{"compound": "PbS", "space_group": "Fm-3m", "system": "cleavage on the (110) plane, cut between atomic planes 2.11 Å apart, with Pb and S outermost on both sides", "method": "r2SCAN+rVV10 on r2SCAN geometries", "remark": "not checked against measurements; may depend on the slab's thickness", "work of cleavage into two relaxed (1×1) surfaces [J m⁻²]": 1.072}
{"compound": "NiSi", "space_group": "Pnma", "system": "(101) cleavage, MnP prototype, lattice parameters b < a < c, cut across a 0.71 Å interplanar gap, each side ending in Si", "method": "r2SCAN+rVV10 on r2SCAN geometries", "remark": "not checked against measurements", "work of cleavage into two relaxed (1×1) surfaces [J m⁻²]": 4.30, "unrelaxed work of separation (both surfaces combined) [J m⁻²]": 4.70, "maximum traction under rigid separation (estimated at the r2SCAN peak-traction opening) [GPa]": 33.3}
{"compound": "SiC", "space_group": "P6₃mc", "system": "(101̄1) cleavage, polytype: 4H, atomic plane spacing at cut: 0.48 Å, terminations: Si on one face, C on the other", "method": "HSE06 on r2SCAN geometries", "remark": "not checked against measurements; may depend on the slab's thickness", "work of cleavage into two relaxed (1×1) surfaces [J m⁻²]": 6.74}
{"compound": "MgO", "space_group": "Fm3̄m", "system": "(311) cleavage, fracture surfaces ending in O and Mg layers respectively, originally 0.63 Å apart", "method": "r2SCAN", "remark": "not checked against measurements; may depend on the slab's thickness", "work of cleavage into two relaxed (1×1) surfaces [J m⁻²]": 7.18, "unrelaxed work of separation (both surfaces combined) [J m⁻²]": 8.10, "unrelaxed cleavage energy per broken bond [eV]": 1.47}
{"compound": "Cu", "space_group": "Fm-3m", "system": "cleavage through a sheet of Os on Cu sites in the (111) plane, 4.52 Os per nm² or 1 per 4 primitive cells of the plane, neutral cell, cut between atomic planes 2.06 Å apart", "method": "RPBE on rescaled r2SCAN geometries", "remark": "not checked against measurements; may be of another magnetic state", "relaxed cleavage energy (sum over both faces) [J m⁻²]": 2.61}
{"compound": "NaCl", "space_group": "Fm3̄m", "system": "(110) cleavage, separated between two adjacent mixed Na–Cl layers, originally 1.98 Å apart", "method": "PBEsol on rescaled r2SCAN geometries", "remark": "not checked against measurements", "work of cleavage into two relaxed (1×1) surfaces [J m⁻²]": 0.709, "unrelaxed work of separation (both surfaces combined) [J m⁻²]": 0.763, "maximum traction under rigid separation (estimated at the r2SCAN peak-traction opening) [GPa]": 4.34}
{"compound": "Al", "space_group": "Fm3̄m", "system": "decohesion at a (111) layer of tellurium atoms substituting for aluminum, Te coverage 3.63 atoms nm⁻² or 1 per 4 primitive 1×1 cells, no net cell charge, cleavage through a 2.30 Å interlayer gap", "method": "r2SCAN", "remark": "not checked against measurements; the guests' form in the crystal is probably only metastable", "relaxed cleavage energy (sum over both faces) [J m⁻²]": 0.368}
{"compound": "Mo", "space_group": "Im3̄m", "system": "(211) cleavage, cut across the 1.29 Å interlayer gap", "method": "r2SCAN+rVV10 on r2SCAN geometries", "remark": "not checked against measurements", "work of cleavage into two relaxed (1×1) surfaces [J m⁻²]": 6.96, "unrelaxed work of separation (both surfaces combined) [J m⁻²]": 7.59, "maximum traction under rigid separation (estimated at the r2SCAN peak-traction opening) [GPa]": 41.2}
{"compound": "IrAl", "space_group": "Pm-3m", "system": "cleavage on the (100) plane, with a stepped cut in a cell of 4.23 × 4.23 Å", "method": "r2SCAN", "remark": "not checked against measurements", "relaxed work of separation W_sep for the lowest-energy structure found with r2SCAN (both surfaces combined) [J m⁻²]": 4.90}
{"compound": "the fcc Al(111) / about 10 Å of melt-quenched TaN / fcc Al(111) junction", "system": "mean of 3 small samples, listed from the bottom up, close-packed rows parallel, the two leads twinned", "method": "r2SCAN", "remark": "this method missed its lab check; a learned potential made the glass; the film is partly ordered; the parted faces rebuild", "W_sep (relaxed) at the weakest rigid cut [J m⁻²]": 1.64}
{"compound": "TiN", "space_group": "Fm3̄m", "system": "(111) cleavage, stepped fracture surface, in-plane cell vectors of 5.98 and 5.98 Å at 60° to each other", "method": "r2SCAN+rVV10 on r2SCAN geometries", "remark": "not checked against measurements; r2SCAN probably overstates the clean faces' magnetism", "relaxed work of separation W_sep for the lowest-energy structure found with r2SCAN (both surfaces combined) [J m⁻²]": 6.35}
{"compound": "Co", "space_group": "P63/mmc", "system": "cleavage through a sheet of interstitial H in the (0001) plane, 19.12 H per nm² or 1 per primitive cell of the plane, neutral cell, cut between atomic planes 1.98 Å apart", "method": "r2SCAN on rescaled PBEsol geometries", "remark": "not checked against measurements", "relaxed cleavage energy (sum over both faces) [J m⁻²]": 2.69}
{"compound": "Rh", "space_group": "Fm3̄m", "system": "decohesion at a (111) layer of germanium atoms substituting for rhodium, Ge coverage 4.0 atoms nm⁻² or 1 per 4 primitive 1×1 cells, no net cell charge, cleavage through a 2.19 Å interlayer gap", "method": "r2SCAN+rVV10 on r2SCAN geometries", "remark": "not checked against measurements", "relaxed cleavage energy (sum over both faces) [J m⁻²]": 4.77}
{"compound": "AlNi", "space_group": "Pm3̄m", "system": "(111) cleavage, stepped fracture surface, lateral cell size 4.05 Å by 7.01 Å", "method": "RPBE on rescaled r2SCAN geometries", "remark": "not checked against measurements", "relaxed work of separation W_sep for the lowest-energy structure found with r2SCAN (both surfaces combined) [J m⁻²]": 3.47}
{"compound": "Fe", "space_group": "Im3̄m", "system": "decohesion at a (110) layer of germanium atoms substituting for iron, Ge coverage 4.55 atoms nm⁻² or 1 per 4 primitive 1×1 cells, no net cell charge, cleavage through a 1.97 Å interlayer gap", "method": "r2SCAN+rVV10 on rescaled PBEsol geometries", "remark": "not checked against measurements", "relaxed cleavage energy (sum over both faces) [J m⁻²]": 5.04}
{"compound": "ScAl₃", "space_group": "Pm3̄m", "system": "(100) cleavage, L12 structure, cut between atomic planes 2.04 Å apart, with Al and Sc outermost on one side and Al on the other", "method": "RPBE on rescaled r2SCAN geometries", "remark": "not checked against measurements", "work of cleavage into two relaxed (1×1) surfaces [J m⁻²]": 2.42, "unrelaxed work of separation (both surfaces combined) [J m⁻²]": 2.45, "maximum traction under rigid separation (estimated at the r2SCAN peak-traction opening) [GPa]": 18.3}
{"compound": "NbC", "space_group": "Fm-3m", "system": "cleavage on the (110) plane, with a stepped cut in a cell of 4.48 × 6.34 Å", "method": "r2SCAN+rVV10 on r2SCAN geometries", "remark": "not checked against measurements; may depend on the slab's thickness; r2SCAN probably overstates the clean faces' magnetism", "relaxed work of separation W_sep for the lowest-energy structure found with r2SCAN (both surfaces combined) [J m⁻²]": 5.40}
{"compound": "CdTe", "space_group": "F-43m", "system": "cleavage on the (111) plane, cut between atomic planes 2.84 Å apart, with Cd outermost on one side and Te on the other", "method": "HSE06 on r2SCAN geometries", "remark": "not checked against measurements; may depend on the slab's thickness", "work of cleavage into two relaxed (1×1) surfaces [J m⁻²]": 1.501}
{"compound": "Nb", "space_group": "Im3̄m", "system": "(110) cleavage, cut across the 2.34 Å interlayer gap", "method": "RPBE on rescaled r2SCAN geometries", "remark": "not checked against measurements", "work of cleavage into two relaxed (1×1) surfaces [J m⁻²]": 3.88, "unrelaxed work of separation (both surfaces combined) [J m⁻²]": 3.98, "maximum traction under rigid separation (estimated at the r2SCAN peak-traction opening) [GPa]": 22.9}
{"compound": "GaP", "space_group": "F-43m", "system": "cleavage on the (110) plane, cut between atomic planes 1.93 Å apart, with Ga and P outermost on both sides", "method": "PBEsol on rescaled r2SCAN geometries", "remark": "not checked against measurements", "work of cleavage into two relaxed (1×1) surfaces [J m⁻²]": 1.778, "unrelaxed work of separation (both surfaces combined) [J m⁻²]": 2.86, "maximum traction under rigid separation (estimated at the r2SCAN peak-traction opening) [GPa]": 19.3}
{"compound": "the L12 Al3Sc(111) / about 10 Å of melt-quenched TiN / L12 Al3Sc(111) junction", "system": "the lowest in energy of 3 small samples, listed from the bottom up, close-packed rows parallel, the two leads twinned", "method": "RPBE", "remark": "the same calculation in r2SCAN missed its lab check; a learned potential made the glass; the film has reacted with the leads; the parted faces rebuild", "W_sep (relaxed) at the weakest rigid cut [J m⁻²]": 1.90}
{"compound": "Zn", "space_group": "P6₃/mmc", "system": "(0001) cleavage, cut across the 2.46 Å interlayer gap", "method": "PBEsol on rescaled r2SCAN geometries", "remark": "not checked against measurements", "work of cleavage into two relaxed (1×1) surfaces [J m⁻²]": 0.931, "unrelaxed work of separation (both surfaces combined) [J m⁻²]": 0.926, "maximum traction under rigid separation (estimated at the r2SCAN peak-traction opening) [GPa]": 6.04}
{"compound": "TiAl3", "space_group": "I4/mmm", "system": "cleavage on the (001) plane, D022 structure, cut between atomic planes 2.14 Å apart, with Al outermost on one side and Ti and Al on the other", "method": "r2SCAN+rVV10 on r2SCAN geometries", "remark": "not checked against measurements; r2SCAN probably overstates the clean faces' magnetism", "work of cleavage into two relaxed (1×1) surfaces [J m⁻²]": 3.82, "unrelaxed work of separation (both surfaces combined) [J m⁻²]": 4.26, "maximum traction under rigid separation (estimated at the r2SCAN peak-traction opening) [GPa]": 24.7}
{"compound": "Al₃Ta", "space_group": "I4/mmm", "system": "(001) cleavage, D022 structure, cut between atomic planes 2.12 Å apart, with Al outermost on one side and Ta and Al on the other", "method": "RPBE on rescaled r2SCAN geometries", "remark": "not checked against measurements", "work of cleavage into two relaxed (1×1) surfaces [J m⁻²]": 3.74, "unrelaxed work of separation (both surfaces combined) [J m⁻²]": 3.95, "maximum traction under rigid separation (estimated at the r2SCAN peak-traction opening) [GPa]": 26.8}